Simulation summary

Compound, Space group, Functional, Remark, Highest Γ-point phonon frequency [cm-1]
PtCo2Fe, Pmmm, EAM (force field), without LO-TO splitting, 288